hydroxylated monoclinic ZrO2(-111), with 4.5 bridging OH per nm², carrying the product of O-H* + Ru(EtCp)(NC4H4) → O-Ru(EtCp)* + pyrrole, H2 adsorbed, lateral cell area: 1.33 nm² by r²SCAN+rVV10 (remark: not checked against measurements; the precursor's own reaction is doubtful) -> molecular adsorption energy (negative if bound) -0.20 eV
clean TiN(100) surface, reaction Ru(EtCp)(NC4H4) → Ru(EtCp)* + NC4H4* (Ru(EtCp)(NC4H4) = (ethylcyclopentadienyl)(pyrrolyl)ruthenium) at a full inhibitor layer of acetylacetone (enol) (bound by Hacac → C5H7O2* + ½ H2; 3.4 per nm²), supercell area 1.78 nm², p_gas = 10 Pa by transition-state theory on rev-vdW-DF2//r²SCAN+rVV10 (remark: not checked against measurements; a surface atom is drawn up, over an unknown barrier; from a constrained structure, not a true saddle; its electronic state is in doubt; with estimated vibrations) -> log10 of the first-order rate constant for reaction of the adsorbed species, in s⁻¹, at 250 °C -52.4
amorphous WO3 with 4.1 OH per nm² (a model of tungsten's native oxide), carrying the product of O-H* + Ru(EtCp)(NC4H4) → O-Ru(EtCp)* + pyrrole, H2 adsorbed, lateral cell area: 1.46 nm² by rev-vdW-DF2//r²SCAN+rVV10 (remark: not checked against measurements; includes a rearrangement of the surface; one patch of a glass that a learned potential made; the reference surface relaxed to a lower form) -> molecular adsorption energy (negative if bound) -0.42 eV
clean tungsten (110) surface, reaction Mo(NMe2)4 → Mo(NMe2)3* + NMe2* (Mo(NMe2)4 = tetrakis(dimethylamido)molybdenum) at a full inhibitor layer of butanethiol (bound by BuSH → C4H9S* + ½ H2; 6.1 per nm²), less one molecule per cell,, supercell area 1.48 nm², p_gas = 10 Pa by transition-state theory on rev-vdW-DF2//r²SCAN+rVV10 (remark: not checked against measurements; from a constrained structure, not a true saddle; its electronic state is in doubt; the reference layer relaxed to a lower form; with estimated vibrations) -> log10 of the first-order rate constant for reaction of the adsorbed species, in s⁻¹, at 250 °C -61.1
bare TiSi2 (C54) (001), reaction C2H3O2* + H2O → AcOH + OH* at a full inhibitor layer of acetic acid (bound by AcOH → C2H3O2* + H*; 3.2 per nm²), lateral cell area: 1.57 nm² by rev-vdW-DF2//r²SCAN+rVV10 (remark: r2SCAN+rVV10 missed its lab check on layers' densities and losses; includes a rearrangement of the surface; the slab has a lower form) -> activation barrier from the adsorbed state 0.68 eV
clean copper (111) surface, tricarbonyl(trimethylenemethane)ruthenium adsorbed on a full inhibitor layer of butyl(dimethylamino)dimethylsilane (bound by SiMe2(nBu)(NMe2) → SiC8H20N* + ½ H2; 1.3 per nm²), less one molecule per cell,, supercell area 1.48 nm², p_gas = 10 Pa by transition-state theory on r²SCAN+rVV10 (remark: not checked against measurements; with estimated vibrations) -> log10(θ) at adsorption-desorption equilibrium for the intact molecule, 250 °C, reactions ignored -2.4
amorphous Al2O3 with 7.2×10¹⁴ OH/cm², reaction WOCl4 → WOCl3* + Cl* at a full inhibitor layer of aniline (bound by aniline + OH* → C6H6N* + H2O; 4.5 per nm²), less one molecule per cell,, lateral cell area: 1.11 nm² by r²SCAN+rVV10 (remark: not checked against measurements; from a constrained structure, not a true saddle; one patch of a glass that a learned potential made; the slab has a lower form) -> ETS − E(separated reactants) 1.32 eV, activation barrier from the adsorbed state 2.07 eV, change in transition-state energy on inhibition, inhibited minus uninhibited, most favourable site on each surface 2.49 eV
amorphous SiO2 with 4.1×10¹⁴ OH/cm², reaction Mo(MeCp)(CO)2(NO) → Mo(MeCp)(CO)(NO)* + CO (Mo(MeCp)(CO)2(NO) = dicarbonyl(methylcyclopentadienyl)(nitrosyl)molybdenum) at a full inhibitor layer of acetic acid (bound by AcOH + OH* → C2H3O2* + H2O; 3.4 per nm²), lateral cell area: 1.45 nm² by ωB97M-V//r²SCAN+rVV10 (remark: not checked against measurements; an unconfirmed saddle; one patch of a glass that a learned potential made; the slab has a lower form) -> ETS − E(separated reactants) 0.93 eV, activation barrier from the adsorbed state 1.73 eV, change in transition-state energy on inhibition, inhibited minus uninhibited, most favourable site on each surface 0.43 eV
bare CoSi2(111), ending in a Si-Co-Si trilayer, reaction MoCl5 → MoCl4* + Cl* at a full inhibitor layer of butanethiol (bound by BuSH → C4H9S* + H*; 3.6 per nm²), 1.10 nm² cell, gas at 10 Pa by transition-state theory on r²SCAN+rVV10 (remark: not checked against measurements; each molecule is taken to wait as the bound ion; from a constrained structure, not a true saddle; the adsorbed precursor is ionized, so this holds only at about one per cell; with estimated vibrations) -> Arrhenius activation energy referenced to the adsorbed state at 400 °C 0.29 eV, log10(A / s⁻¹) for the reaction from the adsorbed state at 400 °C 11.2, log10 of the first-order rate constant for reaction of the adsorbed species, in s⁻¹, at 400 °C 9.0, log10 of the site-normalized forward reaction rate in s⁻¹ at 400 °C, treating the reaction as irreversible 4.1
amorphous HfO2 with 6.7 OH per nm², reaction MoO2Cl2 → MoO2Cl* + Cl* at a full inhibitor layer of bis(dimethylamino)dimethylsilane (bound by SiMe2(NMe2)2 + H* → SiC4H12N* + C2H7N; 1.7 per nm²), less one molecule per cell,, 1.19 nm² cell, gas at 10 Pa by transition-state theory on r²SCAN+rVV10 (remark: not checked against measurements; from a constrained structure, not a true saddle; in the adsorbed product the ligand only bridges to the surface; no saddle was found; one patch of a glass that a learned potential made; the product can fall back, so it assumes a further step that takes 1 s; with estimated vibrations) -> log10 of the net rate per site in s⁻¹ at 250 °C, ignoring competing reactions 0.7, log10 of the net rate per site in s⁻¹ at 400 °C, ignoring competing reactions -2.0, log10 of the net rate per site in s⁻¹ at 550 °C, ignoring competing reactions -4.1
bare Ru(0001), HfCl4 adsorbed on a full inhibitor layer of 1,3-diisopropylimidazol-2-ylidene (bound by IiPr → C9H15N2* + ½ H2; 1.9 per nm²), 1.57 nm² cell, gas at 10 Pa by transition-state theory on optB88-vdW//r²SCAN+rVV10 (remark: not checked against measurements; with estimated vibrations) -> log10(θ) at adsorption-desorption equilibrium for the intact molecule, 250 °C, reactions ignored -7.6
amorphous MoO3 with 4.1 OH per nm² (a model of molybdenum's native oxide), reaction O-H* + Ru(EtCp)2 → O-Ru(EtCp)* + EtCpH (Ru(EtCp)2 = bis(ethylcyclopentadienyl)ruthenium) at a full inhibitor layer of bis(dimethylamino)dimethylsilane (bound by SiMe2(NMe2)2 + H* → SiC4H12N* + C2H7N; 2.0 per nm²), 1.46 nm² cell by optB88-vdW//r²SCAN+rVV10 (remark: not checked against measurements; a structure isn't fully relaxed; one patch of a glass that a learned potential made) -> reaction energy from the separated reactants to the separated products 0.66 eV
clean cobalt (0001) surface, reaction Ru(EtCp)(dmpd) → C14H19Ru* + H* (by C-H scission; Ru(EtCp)(dmpd) = (2,4-dimethylpentadienyl)(ethylcyclopentadienyl)ruthenium), lateral cell area: 0.84 nm² by optB88-vdW//r²SCAN+rVV10 (remark: not checked against measurements) -> reaction energy to the adsorbed products relative to the separated reactants (annealed surface) -1.70 eV
native-oxide model for ruthenium consisting of a disordered RuO2 layer on Ru(0001) with 3.8 OH per square nanometre, reaction O-H* + hexyne → O-(hexyne·H)* (hexyne = 3-hexyne), lateral cell area: 1.57 nm² by r²SCAN+rVV10 (remark: this method missed its lab check on barriers; a structure isn't fully relaxed; its electronic state is in doubt; one patch of a glass that a learned potential made; other bonds change too; the path was followed in a higher electronic state) -> max ΔE‡ from a minimum on the path 1.64 eV
clean molybdenum (110) surface, MoCl5 adsorbed on a full inhibitor layer of FC6H4NH2 (bound by FC6H4NH2 → C6H5NF* + ½ H2; 2.6 per nm²), lateral cell area: 1.54 nm² by transition-state theory on r²SCAN+rVV10 (remark: not checked against measurements; the adsorbed precursor is ionized, so this holds only at about one per cell; with estimated vibrations) -> activation energy of non-dissociative desorption at 400 °C (Arrhenius) 1.86 eV, log10 of the prefactor of molecular desorption in s⁻¹ at 400 °C 16.8, 250 °C rate constant for desorption as the intact molecule, as log10(k/s⁻¹) -1.2, 400 °C rate constant for desorption as the intact molecule, as log10(k/s⁻¹) 2.9, 550 °C rate constant for desorption as the intact molecule, as log10(k/s⁻¹) 5.4
bare (100)-oriented TiN relative to amorphous Si3N4 with surface group densities of 4.3 nm⁻² for NH2 and 4.3 nm⁻² for NH, initial uptake of bis(acetylacetonato)dicarbonylruthenium with no inhibitor, at 10 Pa precursor by transition-state theory on rev-vdW-DF2//r²SCAN+rVV10 (no better than guessing on published processes) (remark: this method missed its lab check on sticking probabilities; first steps on ideal surfaces, not a film's selectivity; one patch of a glass that a learned potential made; the slab has a lower form; this approach missed its lab check on selectivity; uptake on Si3N4 may be too low; uptake on TiN(100) may be too high) -> lg of the uptake rate on TiN(100) relative to that on Si3N4, at 150 °C 13.9, lg of the uptake rate on TiN(100) relative to that on Si3N4, at 250 °C 12.5, lg of the uptake rate on TiN(100) relative to that on Si3N4, at 350 °C 11.6
clean platinum (111) surface, reaction Hf(MeCp)2Me(OMe) → C14H19HfO* + H* (by C-H scission; Hf(MeCp)2Me(OMe) = methoxo(methyl)bis(methylcyclopentadienyl)hafnium), supercell area 1.07 nm², p_gas = 10 Pa by transition-state theory on optB88-vdW//r²SCAN+rVV10 (remark: r2SCAN+rVV10 missed its lab check on sticking probabilities; assumes that the H is carried off; its electronic state is in doubt; with estimated vibrations) -> log10 of the net rate per site in s⁻¹ at 150 °C, ignoring competing reactions 1.4, log10 of the net rate per site in s⁻¹ at 250 °C, ignoring competing reactions 3.5, log10 of the net rate per site in s⁻¹ at 350 °C, ignoring competing reactions 3.9, log10 of the net rate per site in s⁻¹ at 450 °C, ignoring competing reactions 3.6
clean NiAl(110) surface, reaction Ru(EtCp)2 → C14H17Ru* + H* (by C-H scission; Ru(EtCp)2 = bis(ethylcyclopentadienyl)ruthenium) at a full inhibitor layer of butanethiol (bound by BuSH → C4H9S* + ½ H2; 6.5 per nm²), lateral cell area: 0.92 nm² by r²SCAN+rVV10 (remark: not checked against measurements; a surface atom is drawn up, over an unknown barrier; an inhibitor lifts off the surface, over an unknown barrier; crowded by its periodic images; from a constrained structure, not a true saddle; includes a rearrangement of the surface; its electronic state is in doubt) -> activation barrier from the adsorbed state 3.53 eV
bare β-Mo2N(001), HfCl4 adsorbed, lateral cell area: 1.44 nm² by RPBE//r²SCAN+rVV10 (remark: not checked against measurements; its electronic state is in doubt; r2SCAN+rVV10's magnetism here may be an artefact; the slab has a lower form) -> molecular adsorption energy (negative if bound) -1.56 eV
bare cubic TaN(100), distorted, reaction Ru(dmbd)(CO)3 → C9H9O3Ru* + H* (by C-H scission, with the H going to the surface's N; Ru(dmbd)(CO)3 = tricarbonyl(2,3-dimethylbutadiene)ruthenium), 1.54 nm² cell by RPBE//r²SCAN+rVV10 (remark: not checked against measurements; a structure isn't fully relaxed; its electronic state is in doubt; the ideal slab's distortion is peculiar to this cell) -> E(adsorbed products) − E(separated reactants) 0.22 eV
amorphous InGaZnO4 with 6.9×10¹⁴ OH/cm², reaction O-H* + HfCp(NMe2)3 → O-Hf(NMe2)3* + CpH (HfCp(NMe2)3 = (cyclopentadienyl)tris(dimethylamido)hafnium), lateral cell area: 1.16 nm² by r²SCAN+rVV10 (remark: crowded by its periodic images; one patch of a glass that a learned potential made; the slab has a lower form) -> partial charge of the reacting H atom at the transition state from Bader analysis 0.41 e, partial charge of the reacting Hf atom at the transition state from Bader analysis 2.51 e
Si(100)-(2×1) with one Si–NH2 and one Si–H per dimer and all Si–NH2 sites along the same edge of the row, reaction N-H* + MoO2Cl2 → N-MoOCl2(OH)*, supercell area 1.18 nm², p_gas = 10 Pa by transition-state theory on HSE06-D3(BJ)//r²SCAN+rVV10 (remark: r2SCAN+rVV10 missed its lab check on sticking probabilities; a spin crossing wasn't calculated; other bonds change too; the product can fall back, so it assumes a further step that takes 1 s; the saddle may be that of another motion) -> log10 of the net rate per site in s⁻¹ at 150 °C, ignoring competing reactions -4.2, log10 of the net rate per site in s⁻¹ at 250 °C, ignoring competing reactions -3.4, log10 of the net rate per site in s⁻¹ at 350 °C, ignoring competing reactions -2.8, log10 of the net rate per site in s⁻¹ at 450 °C, ignoring competing reactions -2.4
OH-terminated wz-CoO(0001), 5.7 bridge-bonded OH per nm², a model for cobalt's native oxide, reaction HfCl4 → HfCl3* + Cl* at a full inhibitor layer of (dimethylamino)trimethylsilane (bound by SiMe3(NMe2) + H* → SiC3H9* + C2H7N; 2.8 per nm²), less one molecule per cell,, supercell area 1.40 nm², p_gas = 10 Pa by transition-state theory on r²SCAN+rVV10 (remark: not checked against measurements; the product can fall back, so it assumes a further step that takes 1 s; with estimated vibrations) -> log10 of the net rate per site in s⁻¹ at 150 °C, ignoring competing reactions 1.2, log10 of the net rate per site in s⁻¹ at 250 °C, ignoring competing reactions 1.2, log10 of the net rate per site in s⁻¹ at 350 °C, ignoring competing reactions 1.2